Calculated properties

| Compound | Case | Method | Remark | Result |
|---|---|---|---|---|
| Mo(CH$_2$CHCH$_2$)$_4$* → Mo(CH$_2$CHCH$_2$)$_3$(CH$_2$CHCH)* + H* on Mo(110) precovered with 11.4 H/nm² | supercell area of 1.75 nm² | rev-vdW-DF2 | this method missed its lab check on clean surfaces' barriers | activation barrier from the adsorbed reactant 0.34 eV |
| the reaction Ir(CH3C(O)CHC(CH2)O)(acac)* → Ir(acac)* + CH3C(O)CHC(CH2)O* on Ir(100) | acac: acetylacetonate | rev-vdW-DF2 | this method missed its lab check; the barrier may be far too high, as the path may not begin at the reactant's lowest pose | activation barrier from the adsorbed reactant 1.19 eV |
| reaction AlH(Cp)* → AlH* + (Cp)* on Al-terminated D023-ZrAl3(110) | - | r2SCAN+rVV10//rev-vdW-DF2 | the same calculation in rev-vdW-DF2 missed its lab check | activation barrier from the adsorbed reactant 0.51 eV |
| the reaction Rh(MeCp)(chd)* → Rh(cyclo[CH2CHCHCHCHCH])(MeCp)* + H* on Rh(211) precovered with 7.9 O per nm² | 1.78 nm² cell, chd: 1,3-cyclohexadiene | RPBE//rev-vdW-DF2 | the layer rearranges into a higher form than its reference, and a lower one may exist; an adsorbate's ring lies on the surface, and has nearly left its metal; the surface itself rearranges; the reactant is unbound in this method, so this means little | activation barrier from the adsorbed reactant 1.85 eV |
| reaction Ru(CH2CHCHCH2)(PhEt)* → Ru(CH2CHCCH2)(PhEt)* + H* on Ru(10-15) precovered with 11.8 H per nm² | 1.69 nm² cell, PhEt: ethylbenzene | optB88-vdW//rev-vdW-DF2 | the same calculation in rev-vdW-DF2 missed its lab check on clean surfaces' barriers; an adsorbate's ring lies on the surface, and has nearly left its metal | activation barrier from the adsorbed reactant 0.88 eV |
| decomposition of surface-bound SiClF$_3$ to surface-bound SiClF$_2$ and F on Si-terminated ZrSi$_2$(021) (c < a < b) | - | optB88-vdW//rev-vdW-DF2 | the same calculation in rev-vdW-DF2 missed its lab check; the saddle is mainly another motion than the bond's breaking | activation barrier from the adsorbed reactant 0.35 eV; energy of the transition state relative to the gas-phase reactant 0.02 eV |
| decomposition of Ti(C$_6$H$_6$)$_2$* to Ti(C$_6$H$_6$)* + C$_6$H$_6$* on C54-structured TiSi$_2$(111) with Si termination and a precoverage of 3.9 N(CH$_3$)$_2$/nm² | supercell area of 1.82 nm² | RPBE//rev-vdW-DF2 | the barrier may be too high, as the path starts above the reactants' lowest state; the layer rearranges into a higher form than its reference, and a lower one may exist; the search may have missed a lower arrangement of the layer; DFT didn't follow the whole path; the reactant is unbound in this method, so this means little | activation barrier from the adsorbed reactant 3.59 eV |
| reaction Ru(dmbd)(CO)3* → Ru(CO)3* + dmbd* on Al-terminated RuAl(100) precovered with 14.9 Al per nm² | 1.61 nm² cell, dmbd: 2,3-dimethylbutadiene | rev-vdW-DF2 | this method missed its lab check on clean surfaces' barriers; the surface itself rearranges; an adsorbed state may be short-lived; the barrier may be far too high, as the path may not begin at the reactant's lowest pose; the layer is metastable; only an estimate, as no saddle converged; further bonds break past the saddle | activation barrier from the adsorbed reactant 1.38 eV |
| the reaction Al(CH2CHCH2)I* → Al(CH2CHCH2)* + I* on Al-terminated Ni2Al3(10-11) | - | r2SCAN+rVV10//rev-vdW-DF2 | the same calculation in rev-vdW-DF2 missed its lab check | activation barrier from the adsorbed reactant 0.15 eV |
| the reaction MoH2Cp2* → MoH2(Cp)* + (Cp)* on Si-terminated tetragonal MoSi2(112) precovered with 3.0 (Cp) per nm² | 1.65 nm² cell | RPBE//rev-vdW-DF2 | the saddle has no imaginary mode on a rigid slab; the search may have missed a lower arrangement of the layer; a lower path may have been missed; DFT didn't follow the whole path; the reactant is unbound in this method, so this means little | activation barrier from the adsorbed reactant 1.77 eV |
| reaction AlCpCl* → Al(Cp)* + Cl* on Al-terminated NiAl(100) | - | optB88-vdW//rev-vdW-DF2 | the same calculation in rev-vdW-DF2 missed its lab check; an adsorbate's ring lies on the surface, and has nearly left its metal | activation barrier from the adsorbed reactant 0.44 eV |
| elementary step CNH$_2$* → CNH* + H* at the Co/Si-terminated (110) surface of CoSi$_2$ | - | RPBE//rev-vdW-DF2 | - | activation barrier from the adsorbed reactant 1.23 eV |
| SiH$_2$I$_2$* → SiH$_2$I* + I* on NiSi(111), Ni/Si termination, 1.9 OCH(CH3)CH2NMe2 per nm² precoverage | 1.54 nm² cell, dmap: 1-dimethylamino-2-propoxide | optB88-vdW//rev-vdW-DF2 | the same calculation in rev-vdW-DF2 missed its lab check on clean surfaces' barriers; the layer has a lower arrangement that the search missed | activation barrier from the adsorbed reactant 0.21 eV; reverse activation barrier from the separately adsorbed products 1.76 eV; energy of the transition state relative to the gas-phase reactant -0.82 eV |
| the reaction Si3H8* → SiH3SiH2SiH2* + H* on Si-terminated TaSi2(10-12) precovered with 15.7 F per nm² | 1.53 nm² cell | optB88-vdW//rev-vdW-DF2 | the same calculation in rev-vdW-DF2 missed its lab check on clean surfaces' barriers; the surface itself rearranges; the layer rearranges into a lower form than its reference; an adsorbed state may be short-lived; it may split as it lands; the layer has a lower arrangement that the search missed; counts from the reactant's rearranged layer; the search may have missed a lower arrangement of the layer; may include a further rebuilding of the surface | activation barrier from the adsorbed reactant 0.79 eV |